GdNiGa3Ge (space group I4/mmm, No. 139) by r²SCAN => maximum local magnetic moment 7.09 μ_B, saturation magnetization 0.00 T, unsigned degree of spin polarisation at E_F 0.00 %, min(E_non-FM) − E_FM -10 meV per magnetic atom
Fe2B2O5 (space group P-1, No. 2) by HSE06 => maximum local magnetic moment 3.43 μ_B, saturation magnetization 0.00 T, min(E_non-FM) − E_FM -4 meV per magnetic atom
V3MoO6 (space group R3, No. 146) by r2SCAN+U => maximum local magnetic moment 1.61 μ_B, saturation magnetization 0.00 T, min(E_non-FM) − E_FM -64 meV per magnetic atom
La5Sn2Bi2 (space group Cmce, No. 64) by r²SCAN => maximum local magnetic moment 0.16 μ_B, saturation magnetization 0.03 T, unsigned degree of spin polarisation at E_F 43 %
La3Co2Sn7 (space group Cmmm) by r2SCAN+rVV10 => maximum local magnetic moment 0.65 μ_B, saturation magnetization 0.05 T, unsigned degree of spin polarisation at E_F 26 %
Tl2Ba2Ca3Cu4O12 (space group I4/mmm, No. 139) by r²SCAN => maximum local magnetic moment 0.45 μ_B, saturation magnetization 0.00 T, unsigned degree of spin polarisation at E_F 0.00 %, min(E_non-FM) − E_FM -33 meV per magnetic atom
Sr7Cu8PdO16 (space group C2/m, No. 12) by r2SCAN+U (remark: the magnetic order is undecided) => maximum local magnetic moment 1.24 μ_B, saturation magnetization 0.06 T, min(E_non-FM) − E_FM -127 meV per magnetic atom
Ni5Cu7 (space group Cmmm, No. 65) by r²SCAN (remark: the magnetic order is undecided) => maximum local magnetic moment 0.59 μ_B, saturation magnetization 0.20 T, unsigned degree of spin polarisation at E_F 49 %, min(E_non-FM) − E_FM 2 meV per magnetic atom